- reaction H2* + Cl* → HCl* + H* on Ni-terminated δ-Ni2Si(100) (axes b < a < c) precovered with 5.7 Cl per nm², 1.05 nm² cell: harmonic transition-state theory on RPBE//rev-vdW-DF2 (remark: an adsorbed state may be short-lived) log10 of the reverse reaction rate per site in s⁻¹ at unit coverages and 300 °C 7.3
- tetragonal (P42/nmc) phase of Hf₀.₂₅Zr₀.₇₅O₂ doped with Ba on 6.25% of cation sites, with 3.12% of the O sites vacant for charge compensation, stress-free, one quasi-random Zr23Hf7Ba2O62 cell: r2SCAN+rVV10 (remark: this method missed its lab check; the tetragonal cell is distorted, and is tetragonal only on average) energy relative to the polar o-phase (Pca2_1) 3.0 meV per formula unit
- the fifth transition state in the aqueous cleavage of the Si-N bond of SiF3-NHSi(OH)3 (a cluster model of silicon nitride) by H3PO4, 3 further explicit waters, etchant at 1 mol/L, associative path; at this point: Si-N breaks: B3LYP-D4/C-PCM Si(central)–N(leaving) bond length 3.132 angstrom, imag. freq. (abs. value) 61 1/cm
- aqueous conversion of [Fe(C2H8N2)(OH)(H2O)3]⁺ (distorted octahedral, quintet, ligand bound by 2 amine N) to [Fe(C2H8N2)(OH)(H2O)2]⁺ (trigonal bipyramidal, quintet, ligand bound by 2 amine N), balanced by liquid water; ligand, in any protonation state: ethylenediamine: ωB97M-V/SMD//B3LYP-D4 with no outer waters (remark: not checked against measurements) ΔG°(25 °C) -4.5 kJ/mol
- β-gallium sesquioxide, Pb on the Ga site, octahedral Ga site, charge +1, no free-carrier scattering, 1e20 defects/cm³: HSE06 (partly with r2SCAN force constants) + T-matrix and Boltzmann transport (remark: the same calculation in r2SCAN missed its lab check on dopants that give free carriers; the longest shear waves are probably too slow) average phonon-defect scattering rate at 1 THz due to the mass difference only 0.38 ns⁻¹
- titanium disilicide (TiSi₂) (space group Cmcm, no. 63), S at an interstitial site, another low site, S next to 3 Si and 2 Ti, 1.36 Å from the nearest ideal Si site: r2SCAN+rVV10 on rescaled r2SCAN geometries (remark: not checked against measurements) ZPE-uncorrected site energy measured from the r2SCAN-preferred sulfur site (coordination of 3 Si and 2 Ti) 0.00 eV
- ruthenium monosilicide (RuSi) (space group Pm3̄m, no. 221), Fe impurity, rich limits set by the pure elements or spontaneous vacancies, ignoring other compounds: RPBE on r2SCAN geometries (remark: the same calculation in r2SCAN missed its lab check) activation energy for Si-vacancy-mediated diffusion at equilibrium under Ru-rich conditions, referenced to the most stable site 3.31 eV, equilibrium activation energy for diffusion by the Si vacancy mechanism, relative to its most stable site (Si-rich limit) 4.73 eV
- baddeleyite-type hafnium(IV) oxide, W–Sc complex (W(Hf)–Sc(Hf)), charge +1, atom: W with 7 O at 1.86 to 2.21 Å, part of the defect: r2SCAN ΔSCF (remark: such values missed their lab check, which had only other elements) W 4f core-level binding energy shift relative to substitutional W on the Hf site in charge state +2 -0.28 eV, W 4f initial-state CLS vs. W_Hf (q = +2) -0.29 eV, core-hole screening contribution to the W 4f binding-energy shift with respect to substitutional W_Hf with charge +2 0.01 eV
- single osmium atom supported on bare α-Al₂O₃(0001): transition-state theory on rev-vdW-DF2 with r2SCAN+rVV10's prefactor (remark: the same calculation in r2SCAN+rVV10 missed its lab check on barriers) hop frequency per pathway in the easiest direction at 25 °C 150000 s⁻¹, hop frequency per pathway in the easiest direction at 100 °C 4.4e+06 s⁻¹, hop frequency per pathway in the easiest direction at 250 °C 2.1e+08 s⁻¹, hop frequency per pathway in the easiest direction at 400 °C 1.7e+09 s⁻¹
- first saddle point for oxidation of the Ga-P bond of Ga(OH)₂(H₂O)-PH₂, a cluster model of GaP, by the HO₂⁻ anion in water, 3 further explicit waters, etchant at 1 mol/L, multistep oxidation; at this point: P-O forms, O-O breaks and 2 H transfers: B3LYP-D4/C-PCM Ga(central)–P(leaving) bond length 2.367 angstrom, imag. freq. (abs. value) 524 1/cm
- aqueous-phase silicon–nitrogen bond hydrolysis assisted by HF in silicon nitride modeled as the Si(NH₂)₃-NH₂ cluster, 3 further explicit waters, etchant at 1 mol/L, associative path: LC-ωPBE-D3(BJ)/SMD//B3LYP-D4 (remark: this method missed its lab check; the change with temperature is unreliable; another of the molecules may react from a side branch more easily; ωB97M-V's Si-N barriers are far below those from measured etch rates) log₁₀(k_TST/s⁻¹) per bond (80 °C, [etchant] = 1 M) 5.9
- amorphous InGaZnO₄ surface carrying 6.9 × 10¹⁴ OH/cm², band of the Ga-O stretch of OH bonded to Ga (mixed with the Sn-O stretch of O bonded to Ga, In and Sn; Ga-O stretch of O bonded to Ga, In and Sn; 2 modes per cell) at the reacting site after the step O-SnMe3* + H2O → O-SnMe2(OH)* + CH4 (earlier: SnMe4 binds at O-H and loses Me as CH4), 1.2 nm² cell: r2SCAN+rVV10 (remark: one small patch, and a learned potential made the glass; the product may have lower forms) avg. bond length (stretching bonds) 1.806 angstrom, bond-projected interatomic force constant in Cartesian coordinates 17.8 eV/Å², band composition (share of the assigned motion) 49 %
- a 3-atom Cu cluster on bare Ge(100), with buckled dimers (p(2×2)), lowest form found, unreacted with the surface: rev-vdW-DF2 (remark: the same calculation in r2SCAN+rVV10 missed its lab check; an atom lies within the surface; may include a change of the surface itself; includes the cost of raising sunken adatoms to the surface) −E_form per atom of the adsorbed cluster, relative to isolated adatoms (positive = stable) -0.08 eV, single-atom removal energy, referenced to an isolated adatom on the surface -0.05 eV
- unpassivated Al(111) surface, reaction Pt(MeCp)Me3 → Pt(MeCp)Me2* + Me* (dissociative adsorption), 1.10 nm² cell: r2SCAN+rVV10 zero-point correction to E_a from the adsorbed state -0.04 eV, zero-point vibrational energy (ZPVE) correction to the TS energy, relative to the separated reactants -0.08 eV, zero-point energy correction to the adsorption energy before reaction -0.04 eV
- Si₂H₆ adsorbed on an α-cristobalite SiO₂(101) slab carrying 4.9 F per nm², coverage 0.61 per nm², intact: rev-vdW-DF2//r2SCAN+rVV10 (remark: not checked against measurements) ΔE_ads (negative means binding) -0.28 eV
- hafnon (hafnium(IV) silicate), F–F complex (F(O)–F(O)), charge +1, spin 1/2, about C2 symmetry, nucleus: Si with 2 O at 1.63 Å and 2 F at 1.79 Å, with the most spin: r2SCAN on HSE06 geometries (remark: this charge is never the stable one; the isotropic part lacks core polarization) isotropic HFCC of ²⁹Si -1367 MHz, ²⁹Si dipolar hyperfine coupling T (A∥ = a_iso + 2T) -52.5 MHz
- amorphous In-Zn mixed oxide with a molar In-to-Zn ratio of 1:5, mean spectrum of 48 random O atoms, defect-free, 1 eV broadening, energy scale calibrated to ZnO's measured peak: r2SCAN with half a core hole (remark: not checked against measurements; a learned potential made the glass) maximum cross section σ_max of the sole O K-edge absorption peak 0.96 Mb
- amorphous Ga-Zn mixed oxide with a molar Ga-to-Zn ratio of 2:1, O atom (bonded to 2 Ga and 1 Zn; 3.07 Å from the defect) at interstitial H (charge -1; as a hydroxyl; nearest metals Ga at 2.2 Å, Ga at 2.2 Å, Zn at 2.4 Å, Ga at 2.9 Å and Ga at 3.1 Å): DFT-r2SCAN (remark: such values missed their lab check; a learned potential made the glass; metals trap two of the electrons) ¹⁷O quadrupole coupling C_Q (eQV_zz/h) 5.85 MHz, quadrupolar asymmetry 0.31
- Co(0001) (clean surface), F atom (bonded to C; one of 3 alike) of intact adsorbed CF3COOH, coverage 1.19 per nm²: RPBE ΔSCF on r2SCAN+rVV10 geometries (remark: its lab check passed, but had no case like this) F 1s BE (vs. E_F, one-point calibration to experiment) 687.51 eV
- amorphous In-Ga oxide (In:Ga = 1:5), O atom (bonded to 3 Ga at 1.80 to 2.01 Å), defect-free, quenched sample 5: r2SCAN with semicore states (remark: such values missed their lab check; a learned potential made the glass) ¹⁷O quadrupole coupling C_Q (eQV_zz/h) 5.47 MHz
- hydrogenated amorphous silicon, with 10% H (modelled as H12Si108), reaction Si-Si + HCl → Si-Cl + H-Si of one molecule with one Si-Si bond, at one 2.29 Å bond picked for a low transition state, with the attacked Si bonded to 4 Si, and the leaving Si to 4 Si at angles of 62°, 111° and 138° to the bond: PBE0-D3(BJ) on r2SCAN+rVV10 geometries (remark: not checked against measurements; a learned potential made the glass; some cells of the glass have a lower form) E(pre-reaction complex) − E(empty glass) − E(free molecule) -0.25 eV
- O vacancy near the interface between amorphous SiO₂ and monolayer MoS₂, SiO₂ on top, 2.7 Å into the amorphous SiO2 from interface 1, at a site bonded to 2 Si: HSE06+D3(BJ) (remark: one site in one model; one charge is only metastable; this method missed its lab check; includes rebonding) mass-weighted distortion ΔQ (+1/0) 20.2 amu^½ Å
- 4H-carborundum (space group P6₃mc, no. 186), Si–Cl complex (Si(C)–Cl(C)), 4H polytype, charge +2, spin 1/2, on the hexagonal site of C and the quasi-cubic site of C, about Cs symmetry, nucleus: C with 4 Si at 1.87 to 1.89 Å, 4.38 Å from the atom with the most spin: DFT-HSE06 ¹³C Fermi contact term a 24.6 MHz, ¹³C anisotropic hyperfine parameter b (A∥ = a + 2b) 1.62 MHz, spin-up minus spin-down electron count in the atom's Voronoi cell 0.017 electrons, integrated s spin density inside the atomic PAW sphere 0.004 electrons, p-orbital spin population in the atom's PAW sphere 0.008 electrons
- bixbyite In2O3 (space group Ia-3), interstitial F, net spin 1 μB at charge 0 and 0 μB at charge -1: HISS (remark: one vibration describes it poorly; from an extrapolated curve; such values missed their lab check) dimensionless Huang–Rhys coupling constant S for the defect relaxing in charge state 0 from its charge -1 geometry 64
- H-terminated Si(111) (one H per surface Si atom), etch step (*Si)3SiI + HI(g) → (*Si)2SiI2 + *SiH (HI breaking the Si-Si back bond), 1.15 nm² cell: transition-state theory on RPBE//r2SCAN+rVV10 (remark: r2SCAN+rVV10 missed its lab check on barriers) log10 of the rate of passage through the TS in s⁻¹ per free site from the gas-phase reactant at 1 Torr and 25 °C -38.3, log10 of the rate of passage through the TS in s⁻¹ per free site from the gas-phase reactant at 1 Torr and 250 °C -20.6, log10 of the rate of passage through the TS in s⁻¹ per free site from the gas-phase reactant at 1 Torr and 600 °C -11.1
- anatase TiO₂ with 3 Ti replaced by B plus 1 B interstitial per 12 f.u., lowest arrangement found, stress-free, space group P1, the ideal anatase cell's axes a ≤ b, single domain at 0 K and fixed strain: DFT-PBEsol (remark: the same calculation in r2SCAN+rVV10 missed its lab check) large-signal ε_r (E ∥ b, ±1 MV/cm) 26.8, induced polarization ΔP_b at 1 MV/cm (E ∥ b, polarity with the weaker response) 2.25 μC/cm2, ESD at 1 MV/cm along b (stiffer bias polarity) 1.11 J/cm³, field-induced polarization at 1 MV/cm along b in the softer sense 2.33 μC/cm2, W_st (1 MV/cm, E ∥ b, softer sense) 1.17 J/cm³
- interstitial Co impurity in hydrogenated silicon carbonitride dielectric (amorphous SiCN:H, [H] = 21 at.%), charge 0, mean over cells: DFT-r2SCAN (remark: the glass is a bond-switching model; charge or spin leaves the guest in some cells; an electronic state is unsure) Bader net charge q_B of Co at the top of the migration barrier 0.43 e, net spin moment at the transition state of migration 2 μB, shortest interatomic distance to Co at the migration transition state 1.61 angstrom, host strain energy at the saddle point of the hop 0.17 eV
- molybdenum (Mo) (space group Im3̄m, no. 229), brittle cleavage along a (100) sheet of Au solutes occupying Mo lattice sites, 2.52 Au per nm² or 1 per 4 primitive cells of the plane, neutral cell, cut between atomic planes 1.58 Å apart: DFT-r2SCAN (remark: r2SCAN probably overstates the clean faces' magnetism) rigid separation energy in the large-separation limit 6.407 J m-2
- gas-phase dissociation AlCl₂(hmds) → AlCl₂ + hmds, hmds: bis(trimethylsilyl)amido: B2GP-PLYP-D3(BJ)//ωB97X-D3(BJ) (remark: not checked against measurements) dissociation energy at 0 K 4.94 eV
- monoclinic zirconium(IV) oxide, N–Hf complex (N(O)–Hf(Zr)), charge 0, spin 1/2, on the O site with 3 Zr at a mean 2.09 Å, about C1 symmetry, nucleus: O with 3 Zr at 2.04 to 2.17 Å, 2.79 Å from the atom with the most spin: PBEsol on HSE06 geometries (remark: this charge is never the stable one) isotropic hyperfine interaction with the oxygen-17 nucleus -9.77 MHz, ¹⁷O dipolar hyperfine coupling T (A∥ = a_iso + 2T) -7.37 MHz, spin-up minus spin-down electron count in the atom's Voronoi cell 0.047 electrons
- amorphous HfAl2O5, reaction Hf-O + H2 → Hf-H + H-O of one molecule with one Hf-O bond, at the bond with the lowest transition state found: rev-vdW-DF2 on r2SCAN+rVV10 geometries (remark: barely checked against measurements; a learned potential made the glass; probably about 0.2 eV too low, to judge by coupled cluster on molecules; the search is unsure in glasses with a metal; the attacked bond doesn't fully break; includes the molecule's move from another atom, where it may react more easily) reaction barrier measured from the molecule's most stable state beside the bond 0.41 eV
- near-interface V_O plus N for Al₂O₃ on As-terminated GaAs(001), 1.8 Å into the amorphous Al2O3 from interface 1, the upper As-terminated (001) face of GaAs against Al2O3: DFT-HSE06 (remark: one site in one model) net spin magnetic moment in charge state -1 0.00 μB, shortest bond length of the N atom, to Al, charge state -1 1.792 angstrom, IAO partial charge on N (charge state -1) -1.16 e